Formula, System, Method, Remark, Result
substitutional N on an O site near the amorphous Al2O3/amorphous InGaZn4O7 interface, "1.0 Å from interface 1 in a-InGaZn4O7, coordinated by 1 Al, 2 Ga and 1 Zn", DFT (r2SCAN), one site in one model; one charge is only metastable; the glass itself may hold the carrier; includes a wider rearrangement of the stack; not converged with the cell's size; the same calculation in HSE06 missed its lab check, (+4/+3) charge transition level above the a-InGaZn4O7 VBM -0.46 eV
O interstitial near the amorphous HfO2/amorphous InGaZn4O7 interface, "site in a-InGaZn4O7 at 4.0 Å from interface no. 2, bound to 1 O in the +2 state and to 4 Zn in the -2 state", hybrid DFT (HSE06), one site in one model; the glass itself may hold the carrier; this method missed its lab check, (0/-2) charge transition level above the a-InGaZn4O7 VBM 1.80 eV; trap level (0/-2) below EC of a-InGaZn4O7 0.67 eV; (0/-2) charge transition level above the a-HfO2 VBM 1.83 eV; trap level (0/-2) below EC of a-HfO2 3.72 eV